First-principles data

Au in Fm-3m, V on Au's site at the coherent twin boundary on (111) | PBEsol on r2SCAN geometries (remark: not checked against measurements) | E_seg at the site nearest the fault plane, negative for binding: 0.064 eV | segregation energy at the lowest-energy site near the fault (negative = bound): 0.028 eV
wurtzite ZnO in P63mc, Sb on Zn's site, charge +1, atom: Zn with 4 O at 1.95 to 2.08 Å, 3.5 Å from the defect | PBEsol ΔSCF on r2SCAN geometries (remark: such values missed their lab check, which had only other elements) | Zn 2p binding energy shift with respect to the pristine bulk: 0.64 eV
Hf3Ge2 in No. 127, at the r2SCAN equilibrium geometry | LAK + Boltzmann transport with a constant mean free path (remark: the same calculation in r2SCAN missed its lab check; a component's sign depends on the scattering that is assumed) | ordinary low-field Hall coefficient R_H for B ∥ a at 295 K (negative for electrons): 0.689 ×10⁻¹⁰ m³/C | initial slope dρ_H/dB of the ordinary Hall resistivity at 295 K for B ∥ c (negative if electron-like): 3.13 ×10⁻¹⁰ m³/C | 295 K ordinary Hall coeff. (low field, avg. over directions, − for electrons, + for holes): 1.50 ×10⁻¹⁰ m³/C
reaction [Ru(NH3)2(H2O)4]³⁺ ⇌ [Ru(NH3)2(OH)(H2O)3]²⁺ + H⁺ in aqueous solution | PBE0-D3(BJ)/SMD//B3LYP-D4 with 12 explicit outer waters (remark: the same calculation in ωB97M-V/SMD missed its lab check; the method's mean absolute error on like measurements is 2.2 log units) | ionisation constant pKa at 25 °C: 1.0
an isolated pair of neutral Ni and Bi atoms, lowest electronic state found, relative to the separate atoms | scalar-relativistic LDA (remark: not checked against measurements; lacks spin-orbit coupling, which matters here) | interaction energy at a separation of 1.6 Å: 8.805 eV | interaction energy at a separation of 1.8 Å: 0.740 eV | interaction energy at a separation of 2 Å: -2.332 eV | interaction energy at a separation of 2.2 Å: -3.236 eV
NHNH(a) → 2 NH(a) over Ir(211) | rev-vdW-DF2 (remark: this method missed its lab check) | E_a from the adsorbed reactant: 1.04 eV | apparent activation energy relative to the gas-phase reactant: -1.99 eV
rutile TiO2 supercell (8 formula units) containing 1 oxygen vacancy and 2 Sc substituting for Ti, most stable configuration found, (101)-oriented film pseudomorphic on IrO2, P1 symmetry | r2SCAN+rVV10 (remark: not checked against measurements) | CN_eff(Sc): 6 | largest deviation of Sc from its ideal lattice site: 0.09 Å | largest deviation of O from its ideal lattice site: 0.20 Å
amorphous indium-zinc oxide (1:3 In:Zn), H atom (neighbours Zn at 1.73 Å (which has 4 O), Zn at 2.13 Å (5 O); nearest O at 2.12 and 2.66 Å) with the most spin in its sphere at interstitial H (charge 0; as H on metal; nearest metals Zn at 1.7 Å, Zn at 2.1 Å, Zn at 2.8 Å, Zn at 3.0 Å and Zn at 3.1 Å) | r2SCAN (remark: a learned potential made the glass; the structure isn't a minimum in HSE06; this form is never the stable one in HSE06) | s-orbital spin population in the atom's PAW sphere: 0.227 electrons
diamond (carbon), B–N defect pair (B_C–N_C), charge 0, atom: B with 3 C at 1.57 Å and 1 N at 1.60 Å, part of the defect | r2SCAN ΔSCF (remark: such values missed their lab check, which had only other elements) | B 1s core-level shift with respect to B_C in the -1 charge state: 2.22 eV | initial-state term of ΔE_B(B 1s) (reference: B on the C site, defect charge -1): 2.12 eV | final-state contribution to the B 1s core-level shift relative to B on the C site in charge state -1: 0.10 eV
polar orthorhombic (Pca21) Hf0.5Zr0.5O2 with Sr on 3.12% of the cation sites and compensating vacancies on 1.56% of the O sites, (001) film, +3% biaxial strain, one Zr16Hf15SrO63 SQS | HSE06 on r2SCAN+rVV10 geometries (remark: not checked against measurements) | calculated band gap E_g (counting any defect levels): 5.0 eV
Ge–Si bond oxidation by peracetic acid in water (Ge(SiH3)2(OH)–SiH3 cluster model of SiGe), 1 M etchant, +3 explicit H2O, multi-step oxidation | PBE0-D3(BJ)/SMD//B3LYP-D4 (remark: this method missed its lab check; the change with temperature is unreliable; the vibrations don't confirm a saddle; ωB97M-V's barriers for Ge and SiGe are far above those from measured etch rates) | log10(k_Eyring/s⁻¹) per bond at 80 °C with 1 mol/L etchant: 0.9
gas-phase dissociation As(SiMe3)Cl2⁻ → AsCl2⁻ + SiMe3 | ωB97M-V//ωB97X-D3(BJ) (remark: not checked against measurements; a ground state's spin is unsure) | E_diss at 0 K: 2.67 eV
pristine (0001) face of the α polymorph of Al2O3, ordered monolayer of the carboxylic acid C13H10O2 (R-COOH → RCOO* + H*, R = biphenyl-4-yl, H* on a surface anion) | BEEF-vdW on rev-vdW-DF2 geometries (remark: not checked against measurements; a small difference, which magnifies errors) | differential reaction energy per molecule from 2.56 to 3.41 molecules/nm² (negative = favorable): -3.5 eV | differential reaction energy per molecule from 3.41 to 5.11 molecules/nm² (negative = favorable): -1.2 eV
isolated neutral P–Zr atom pair, ΔE = E_pair − ΣE_atom, lowest electronic state identified | scalar-relativistic MP2 (remark: not checked against measurements) | interaction energy at a separation of 0.6 Å: 657.5 eV | interaction energy at a separation of 0.7 Å: 406.2 eV | interaction energy at a separation of 0.8 Å: 265.4 eV | interaction energy at a separation of 0.9 Å: 174.4 eV | interaction energy at a separation of 1 Å: 113.3 eV | interaction energy at a separation of 1.1 Å: 72.31 eV
an O vacancy with added H near the interface of amorphous HfO2 on amorphous InGaZnO4, 5.7 Å into the amorphous HfO2 from interface 1 | HISS (remark: one site in one model; a metastable level in HSE06; the same calculation in HSE06 missed its lab check) | ε(+2/+1) − E_VBM, a-InGaZnO4: 1.71 eV
electron-attachment-induced fragmentation of gaseous W(PF3) into PF3⁻ and a neutral tungsten atom | CCSD(T)//ωB97X-D3(BJ) (remark: not checked against measurements; includes a large, rough spin-orbit shift; a ground state's spin is unsure) | minimum energy thermochemically required for the reaction at 0 K: 1.31 eV
Si in Fd-3m, interstitial B at the 30° Shockley partial, Burgers vector 1/6⟨112⟩, line along ⟨110⟩, glide plane (111), core structure: glide set, with its core atoms paired along the line, one defect per 15.4 Å of line | dielectric-dependent r2SCAN hybrid on r2SCAN geometries (remark: the same calculation in r2SCAN missed its lab check) | defect–dislocation interaction energy at E_F = E_g/2 above the VBM, attraction counted as positive, charge 0 at the core and +1 in bulk: 1.11 eV
gaseous SnH(CF3)⁺, doublet, cation of: hydrido(trifluoromethyl)tin | ωB97X-D3(BJ) | Sn partial atomic charge (Hirshfeld): 0.88 e | H partial atomic charge (Hirshfeld): -0.01 e | Hirshfeld (stockholder) charge of the trifluoromethyl moiety: 0.13 e | Hirshfeld spin population ρ_spin(Sn): 0.56 | Hirshfeld spin population ρ_spin(H): 0.09 | net spin population on the trifluoromethyl moiety from Hirshfeld partitioning: 0.35
transfer of one hydrogen atom from N2H4* to the surface, leaving NH2NH*, on Mo(110) initially covered with 1.7 Cp rings/nm², 1.75 nm² surface supercell | optB88-vdW//rev-vdW-DF2 (remark: the same calculation in rev-vdW-DF2 missed its lab check on clean surfaces' barriers; any barrier to entering the layer is left out) | apparent activation energy relative to the gas-phase reactant: -0.90 eV
a-HfO2 (6.7 OH/nm²), reaction O-H* + MoCl5 → O-MoCl4* + HCl at a full inhibitor layer of butylphosphonic acid (bound by BuPO3H2 + OH* → PC4H10O3* + H2O; 3.3 per nm²), 1.19 nm² surface unit cell | rev-vdW-DF2//r2SCAN+rVV10 (remark: not checked against measurements; one patch of a glass that a learned potential made) | energy change of reaction from isolated reactants to adsorbed products: -0.12 eV
non-crystalline Ga2O3, Ga atom (bonded to 5 O; to 4 O without the defect; 3.87 Å from the defect) at an O vacancy holding one H (charge -1; as H on metal; the missing O was bonded to 3 Ga; nearest metals Ga at 1.6 Å, Ga at 1.9 Å, Ga at 2.4 Å, Ga at 3.2 Å and Ga at 3.5 Å) | r2SCAN (remark: such values missed their lab check; a learned potential made the glass; metals trap two of the electrons, and in HSE06 such forms are almost never as stable as charge +1) | ⁷¹Ga quadrupole coupling constant (C_Q): 11.5 MHz | electric-field-gradient (EFG) asymmetry η: 0.49
interstitial C near the interface of SiO2 on 4H-SiC(1-100), 0.9 Å into the 4H-SiC from interface 1, bonded to 3 C at charge +2, bonded to 3 C + 1 Si at charge -4, Fermi level at the VBM of 4H-SiC, against graphite | HISS (remark: one site in one model; includes a wider rearrangement of the stack; the defect moves or rebonds away from this site; not converged with the cell's size; an unsure charge correction; not checked against measurements) | E^f (q = -2): 8.91 eV | E^f (q = -3): 11.96 eV | E^f (q = -4): 15.55 eV
TaBr4 surface species on a TaSi2(10-12) slab with silicon termination | detailed balance with unit sticking on optB88-vdW//rev-vdW-DF2 (remark: the same calculation in rev-vdW-DF2 missed its lab check on binding energies) | log10 k_des (s⁻¹) at 200 °C: -11.8 | log10 k_des (s⁻¹) at 300 °C: -6.6 | log10 k_des (s⁻¹) at 400 °C: -2.9
Co(0001) (clean) vs. a-SiO2 (4.1 OH nm⁻²), initial uptake of tricarbonyl(trimethylenemethane)ruthenium with no inhibitor, precursor partial pressure 10 Pa | transition-state theory on rev-vdW-DF2//r2SCAN+rVV10 (no better than guessing on published processes) (remark: this method missed its lab check on sticking probabilities; first steps on ideal surfaces, not a film's selectivity; one patch of a glass that a learned potential made; the limits are for a further step that takes 1 s or no time; the reference surface relaxed to a lower form; the slab has a lower form; this approach missed its lab check on selectivity; uptake on Co(0001) may be too high) | log10 uptake-rate ratio, Co(0001) over SiO2, at 250 °C (lower bound): 7.9 | log10 uptake-rate ratio, Co(0001) over SiO2, at 350 °C (lower bound): 7.5 | orders of magnitude by which uptake on Co(0001) is faster than on SiO2 at 250 °C, upper limit: 10.3 | orders of magnitude by which uptake on Co(0001) is faster than on SiO2 at 350 °C, upper limit: 11.6
an N vacancy with added O near the interface of Al2O3 on GaN(0001), 1.5 Å into the GaN from interface 1, the Ga face, (0001), of GaN against Al2O3 | HSE06 (remark: one site in one model; the defect moves or rebonds away from this site; includes a wider rearrangement of the stack; not checked against measurements) | dissociation energy for release of a free O atom, defect charge q = +1 in both initial and final states: 6.73 eV | binding energy relative to an isolated O atom (positive if bound) with the Fermi level at the valence band maximum of GaN: 3.75 eV | oxygen binding energy referenced to the isolated atom (Fermi energy at the center of the GaN bandgap, positive if favorable): 6.73 eV | O binding energy E_b (free-atom reference, positive if bound, E_F at the GaN CBM): 6.73 eV
germanium (space group Fd-3m) with a substitutional phosphorus concentration of 1.4×10²¹ atoms/cm³ (3.12 at.%), regularly spaced neutral dopants, constrained to the pristine r2SCAN cell, no SO coupling, CBM assigned to the L point | LAK on r2SCAN geometries (remark: the same calculation in HSE06 missed its lab check; the sampled k-points may miss some valleys) | electron optical mass: 0.220 m_0 | unscreened plasma frequency: 2.93 eV
bare (110) face of tungsten, reaction hexyne → C6H9* + H* (by C-H scission; hexyne = 3-hexyne), 1.13 nm² surface unit cell | RPBE//r2SCAN+rVV10 (remark: not checked against measurements) | ΔE_rxn (separated reactants → adsorbed products, surface annealed): -3.02 eV
solid Pb(C6H12NS2)2 (C6H12NS2 has SMILES CCN(C(=S)[S-])C(C)C), molecular crystal, space group C2/c, Z = 2 in the primitive cell | rev-vdW-DF2 | average Pb–S bond length: 2.835 Å | nearest H–H distance between neighbouring molecules: 2.16 Å | closest approach of sulfur and hydrogen atoms in different molecules: 2.85 Å | closest approach of sulfur and carbon atoms in different molecules: 3.61 Å | closest approach of lead and sulfur atoms in different molecules: 3.37 Å
gas-phase reaction ScCp2(OtBu) → ScCp2 + OtBu | a collision-limit estimate on CCSD(T)//PBE0-D3(BJ) (remark: not checked against measurements) | log10 of the upper limit to the high-pressure-limit rate constant (s⁻¹) at 200 °C: -31.8 | log10 of the upper limit to the high-pressure-limit rate constant (s⁻¹) at 300 °C: -22.8 | log10 of the upper limit to the high-pressure-limit rate constant (s⁻¹) at 400 °C: -16.5
gaseous SeH(iPr), name: hydrido(isopropyl)selenium | ωB97M-V//ωB97X-D3(BJ) | Se 4p character of the orbital vacated on vertical ionization: 95 % | rms radius of the orbital vacated by ionization without geometry relaxation: 1.5 Å
the aqueous cleavage of the Si-N bond of Si(NH2)2(OH)-NHSiH3 (a cluster model of silicon nitride) by H2SO4, 3 further explicit waters, etchant at 1 mol/L, its parts already together, associative path | ωB97M-V/SMD//B3LYP-D4 (remark: this method missed its lab check) | electronic energy ΔE of the third reaction intermediate (adduct) measured from the separated reactants: -171.6 kJ mol⁻¹ | TS4 electronic energy for the H-transfer step referenced to the reactants at infinite separation: -149.6 kJ mol⁻¹ | electronic energy of the adduct formed as the fourth intermediate, taking the reactants at infinite separation as zero: -161.1 kJ mol⁻¹ | electronic energy of the fifth transition state relative to the separated reactants (Si-O forms): -141.8 kJ/mol | E_el(INT5, adduct) − E_el(separated reactants): -194.1 kJ mol⁻¹ | electronic energy of the sixth transition state relative to the separated reactants (Si-N breaks): -164.5 kJ/mol
gaseous S(OH)⁺, triplet, cation of: hydroxosulfur | r2SCAN-D4//ωB97X-D3(BJ) (remark: the singlet is spin-contaminated, so the true gap is probably about twice this) | ΔE(triplet → singlet) excluding zero-point energy: 0.30 eV